{"compound": "CrMn2Ga", "space_group": "Fm-3m", "method": "HSE06", "remark": "doubtful", "electronic DOS in a window of about ±0.2 eV centered on the Fermi energy [states/eV per atom]": 0.281, "spin polarisation of the electronic states near the Fermi level [%]": -11.93, "maximum local spin moment [Bohr magnetons]": 4.127}
{"compound": "BaAu3Si", "space_group": "I4mm", "method": "TM", "electronic DOS in a window of about ±0.2 eV centered on the Fermi energy [states/eV per atom]": 0.400}
{"compound": "LaSc2NC2", "space_group": "P-3m1", "system": "on the lattice of LaSc2NO2", "method": "HISS", "electronic DOS in a window of about ±0.2 eV centered on the Fermi energy [states/eV per atom]": 0.678}
{"compound": "ordered In0.25Ga0.5Al0.25", "space_group": "P4/mmm", "method": "HSE06", "remark": "doubtful: it relaxed to a cell whose proportions differ from the given one's by over 8%", "electronic DOS in a window of about ±0.2 eV centered on the Fermi energy [states/eV per atom]": 0.305, "Fermi velocity averaged over the Fermi surface [10⁵ m/s]": 15.52}
{"compound": "Ru2RhNiAl4", "space_group": "Pmm2", "method": "r2SCAN+SOC", "electronic DOS in a window of about ±0.2 eV centered on the Fermi energy [states/eV per atom]": 0.210}
{"compound": "HfPd2", "space_group": "Fddd", "method": "WC", "electronic DOS in a window of about ±0.2 eV centered on the Fermi energy [states/eV per atom]": 0.301}
{"compound": "WP2", "space_group": "Cmc21", "system": "-1% biaxial strain in the (001) plane", "method": "MS-B86bl", "electronic DOS in a window of about ±0.2 eV centered on the Fermi energy [states/eV per atom]": 0.167, "E(ε) − E(0) [meV atom⁻¹]": 3.985, "avg. in-plane stress (+ = tension) [GPa]": -4.354}
{"compound": "Hf3RuCd2", "space_group": "P4/mmm", "method": "vdW-DF", "electronic DOS in a window of about ±0.2 eV centered on the Fermi energy [states/eV per atom]": 0.798}
{"compound": "CaCu2Zn2", "space_group": "I4/mmm", "method": "PBEsol", "electronic DOS in a window of about ±0.2 eV centered on the Fermi energy [states/eV per atom]": 0.431, "ħω_p (directional average) [eV]": 6.638, "ωp (basal plane) [eV]": 7.089, "intraband plasma frequency ωp (E ∥ c) [eV]": 5.631, "direction-averaged resistivity scaling figure of merit (ρ0λ) [10⁻¹⁶ Ω m²]": 9.923, "ρ0λ within the basal plane [10⁻¹⁶ Ω m²]": 8.786}
{"compound": "WRh6Sn", "space_group": "P4/mmm", "method": "optB86b-vdW", "electronic DOS in a window of about ±0.2 eV centered on the Fermi energy [states/eV per atom]": 0.620}
{"compound": "Ti4GaC2Se", "space_group": "P-6m2", "method": "r2SCAN", "electronic DOS in a window of about ±0.2 eV centered on the Fermi energy [states/eV per atom]": 0.259}
{"compound": "VRu2Zn", "space_group": "P4/mmm", "method": "r2SCAN", "electronic DOS in a window of about ±0.2 eV centered on the Fermi energy [states/eV per atom]": 0.646, "Fermi velocity averaged over the Fermi surface [10⁵ m/s]": 3.689}
{"compound": "TiFeO3", "space_group": "Amm2", "method": "PBEsol+SOC", "electronic DOS in a window of about ±0.2 eV centered on the Fermi energy [states/eV per atom]": 0.344, "maximum local spin moment [Bohr magnetons]": 3.513, "largest magnitude of the atomic orbital moment μL [Bohr magnetons]": 0.082, "observed": "TiFeO3 (ilmenite, R-3): ordered moment 4 μB (for Fe)"}
{"compound": "Ni2Al", "space_group": "Cmc21", "system": "at 2.5 GPa", "method": "r2SCAN-L", "electronic DOS in a window of about ±0.2 eV centered on the Fermi energy [states/eV per atom]": 0.740}
{"compound": "Y2InAl", "space_group": "Amm2", "system": "on the lattice of Y2InSn", "method": "LDA", "electronic DOS in a window of about ±0.2 eV centered on the Fermi energy [states/eV per atom]": 0.930}
{"compound": "ScPt2Zn2Ga2", "space_group": "R-3m", "method": "HSE12s", "electronic DOS in a window of about ±0.2 eV centered on the Fermi energy [states/eV per atom]": 0.294}
{"compound": "SrIn4", "space_group": "I4/mmm", "method": "r2SCAN", "electronic DOS in a window of about ±0.2 eV centered on the Fermi energy [states/eV per atom]": 0.228, "ħω_p (directional average) [eV]": 4.244, "ωp (basal plane) [eV]": 4.868, "intraband plasma frequency ωp (E ∥ c) [eV]": 2.578, "direction-averaged resistivity scaling figure of merit (ρ0λ) [10⁻¹⁶ Ω m²]": 28.36, "ρ0λ within the basal plane [10⁻¹⁶ Ω m²]": 22.21}
{"compound": "LaIr3Ge2", "space_group": "P6/mmm", "method": "r2SCAN+rVV10", "electronic DOS in a window of about ±0.2 eV centered on the Fermi energy [states/eV per atom]": 0.327}
{"compound": "TiTaIr2", "space_group": "Pm", "system": "on the lattice of ZrTaIr2", "method": "WC", "electronic DOS in a window of about ±0.2 eV centered on the Fermi energy [states/eV per atom]": 0.726, "Fermi velocity averaged over the Fermi surface [10⁵ m/s]": 3.221}
{"compound": "Sr3InO", "space_group": "Pm-3m", "system": "+1% biaxial strain in the (001) plane", "method": "revTPSS", "electronic DOS in a window of about ±0.2 eV centered on the Fermi energy [states/eV per atom]": 0.914, "E(ε) − E(0) [meV atom⁻¹]": 0.300, "avg. in-plane stress (+ = tension) [GPa]": 0.302}
{"compound": "HfSnTe4", "space_group": "C2/m", "method": "HSE06+D3(BJ)", "remark": "doubtful", "electronic DOS in a window of about ±0.2 eV centered on the Fermi energy [states/eV per atom]": 0.323}
{"compound": "Heusler-type trimanganese silicide", "method": "LDA", "electronic DOS in a window of about ±0.2 eV centered on the Fermi energy [states/eV per atom]": 1.240, "Fermi velocity averaged over the Fermi surface [10⁵ m/s]": 1.684, "spin polarisation of the electronic states near the Fermi level [%]": 51.88, "maximum local spin moment [Bohr magnetons]": 1.763, "observed": "ordered moment 2 μB (Heusler type, for Mn, Mn I site, approximate)"}
{"compound": "rock-salt zirconium mononitride", "system": "-1.6% biaxial strain in the (111) plane", "method": "r2SCAN", "electronic DOS in a window of about ±0.2 eV centered on the Fermi energy [states/eV per atom]": 0.315, "Fermi velocity averaged over the Fermi surface [10⁵ m/s]": 10.38, "avg. in-plane stress (+ = tension) [GPa]": -7.315}
{"compound": "Ca2AgCd", "space_group": "Fm-3m", "system": "on the lattice of Ca2AgIn", "method": "LDA", "electronic DOS in a window of about ±0.2 eV centered on the Fermi energy [states/eV per atom]": 0.841, "Fermi velocity averaged over the Fermi surface [10⁵ m/s]": 5.474}
{"compound": "LaYAuZn", "space_group": "F-43m", "method": "mBEEF", "electronic DOS in a window of about ±0.2 eV centered on the Fermi energy [states/eV per atom]": 0.614, "Fermi velocity averaged over the Fermi surface [10⁵ m/s]": 5.134}
{"compound": "CuZr2", "space_group": "C2/m", "method": "optPBE-vdW", "electronic DOS in a window of about ±0.2 eV centered on the Fermi energy [states/eV per atom]": 1.020}
{"compound": "IrZn2", "space_group": "P-62m", "method": "HSE06", "electronic DOS in a window of about ±0.2 eV centered on the Fermi energy [states/eV per atom]": 0.249}
{"compound": "LaCoZn", "space_group": "P-6m2", "method": "WC", "electronic DOS in a window of about ±0.2 eV centered on the Fermi energy [states/eV per atom]": 0.790, "Fermi velocity averaged over the Fermi surface [10⁵ m/s]": 2.882}
{"compound": "MgTiRuIr", "space_group": "F-43m", "system": "-2% biaxial strain in the (111) plane", "method": "HSE06", "electronic DOS in a window of about ±0.2 eV centered on the Fermi energy [states/eV per atom]": 0.475, "Fermi velocity averaged over the Fermi surface [10⁵ m/s]": 6.162, "E(ε) − E(0) [meV atom⁻¹]": 12.85, "avg. in-plane stress (+ = tension) [GPa]": -7.299}
{"compound": "ordered LaZnAl2Si0.5Ge0.5", "space_group": "Amm2", "method": "optB86b-vdW", "electronic DOS in a window of about ±0.2 eV centered on the Fermi energy [states/eV per atom]": 0.520}
{"compound": "BaAgZnIn", "space_group": "R3m", "method": "LDA", "electronic DOS in a window of about ±0.2 eV centered on the Fermi energy [states/eV per atom]": 0.736, "Fermi velocity averaged over the Fermi surface [10⁵ m/s]": 3.998}
{"compound": "CuPd", "space_group": "P3m1", "system": "on the lattice of RhPd", "method": "rev-vdW-DF2", "electronic DOS in a window of about ±0.2 eV centered on the Fermi energy [states/eV per atom]": 0.656, "Fermi velocity averaged over the Fermi surface [10⁵ m/s]": 4.987}